formula & symmetry & theory & bulk modulus [GPa] \\
\hline
Pd6In2B & Fm-3m & DFT (r2SCAN) & 162 \\
Y3AgZn8 & R3m & DFT (r2SCAN) & 79 \\